Computed values

Calculations on BiSbTe3 (space group P21/m) (temperature: 600, bands: hse06, carriers: holes, doping: 19) with AMSET without the carriers' screening of phonons (r2SCAN's bands fitted to HSE06's, with spin-orbit coupling) yield a share of polar phonons in the pure crystal's scattering of holes at 600 K of 81 %, a rate at which polar phonons scatter holes in the pure crystal at 600 K of 68.5 per ps, a conductivity with 10¹⁹ holes per cm³ at 600 K by AMSET of 247 S/cm and a Seebeck coefficient with 10¹⁹ holes per cm³ at 600 K by AMSET of 150 μV/K.
Calculations on α-tin monosulfide (temperature: 600, bands: hse06, carriers: holes, doping: 19) with AMSET without the carriers' screening of phonons (r2SCAN's bands fitted to HSE06's, with spin-orbit coupling) yield a share of polar phonons in the pure crystal's scattering of holes at 600 K of 87 %, a rate at which polar phonons scatter holes in the pure crystal at 600 K of 130.4 per ps and a Seebeck coefficient with 10¹⁹ holes per cm³ at 600 K by AMSET of 392 μV/K.
With AMSET without the carriers' screening of phonons (r2SCAN's bands fitted to HSE06's, with spin-orbit coupling), we obtain for Ca6Sn2NF (space group Fm-3m) a share of polar phonons in the pure crystal's scattering of holes at 600 K of 98 %, a ratio of the best axis's peak power factor with holes at 600 K by AMSET to the worst axis's at that doping of 1.0, a peak power factor with holes at 600 K by AMSET along the best axis of 15.7 μW/(cm K²), a conductivity with 10¹⁹ holes per cm³ at 600 K by AMSET of 170 S/cm and a mobility with 10¹⁹ holes per cm³ at 600 K by AMSET of 106 cm²/(V s).
Calculations on ordered Mg0.25Cd0.75Se (space group P-43m) with AMSET without the carriers' screening of phonons (r2SCAN's bands fitted to HSE06's, with spin-orbit coupling) yield a share of polar phonons in the pure crystal's scattering of holes at 600 K of 95 %, a ratio of the best axis's peak power factor with holes at 600 K by AMSET to the worst axis's at that doping of 1.0, a peak power factor with holes at 600 K by AMSET along the best axis of 8.7 μW/(cm K²), a conductivity with 10¹⁹ holes per cm³ at 600 K by AMSET of 12 S/cm and a mobility with 10¹⁹ holes per cm³ at 600 K by AMSET of 8 cm²/(V s).
Calculations on CaLa2Te4 (space group I-42d) with AMSET without the carriers' screening of phonons (r2SCAN's bands fitted to HSE06's, with spin-orbit coupling) yield a share of polar phonons in the pure crystal's scattering of holes at 600 K of 98 %, a ratio of the best axis's peak power factor with holes at 600 K by AMSET to the worst axis's at that doping of 1.4, a peak power factor with holes at 600 K by AMSET along the best axis of 8.1 μW/(cm K²), a conductivity with 10¹⁹ holes per cm³ at 600 K by AMSET of 18 S/cm and a mobility with 10¹⁹ holes per cm³ at 600 K by AMSET of 12 cm²/(V s).